DFT results

Cd3Cl8Mn in R-3m was studied in r2SCAN+SOC, where its orbital moments (spins along [0.49 1 −0.44], Mn) equals 0.004 μB and its orbital moments (spins along [1 0.01 0], Mn) equals 0.004 μB.
Within r2SCAN+SOC, Fe2GaPt9 in P4/mmm is found to have an orbital moments (spins along c, Fe) of 0.040 μB and an orbital moments (spins along a, Fe) of 0.050 μB.
MnMo3 in Cmmm was studied in r2SCAN+SOC, where its orbital moments (spins along c, Mn) equals 0.006 μB and its orbital moments (spins along a, Mn) equals 0.012 μB.
BiFeO3 in R-3c was studied in r2SCAN+SOC, where its orbital moments (spins along c, Fe) equals 0.018 μB and its orbital moments (spins along a, Fe) equals 0.018 μB.